[r2SCAN on r2SCAN+rVV10 geometries] densified a-SiO2, one triplet O2 molecule (remark: not checked against measurements; the glass is a bond-switching model; the search can miss sites where the gas takes an electron or reacts; in some cells a lower path may be missing): barrier to permeation (highest point of the easiest path through the glass, relative to the free gas, median over 5 cells) = 1.80 eV, barrier to diffusion (highest point of the easiest path through the glass, relative to the lowest site, median over 5 cells) = 1.65 eV